Formula, Case, Functional, Remark, E − 0.5 E(perovskite SrTiO₃) − 0.5 E(perovskite LaAlO₃) [meV per formula unit]
(111)-oriented SrTiO₃/LaAlO₃ perovskite superlattice, "2:2 cation layers per repeat, no external stress", PBEsol, not checked against measurements, 25.4
perovskite SrTiO₃ with 4 Sr replaced by La and 4 Ti by Al in a supercell of 8 formula units, disorder modeled by one quasirandom supercell at zero stress, PBEsol, not checked against measurements, 50.0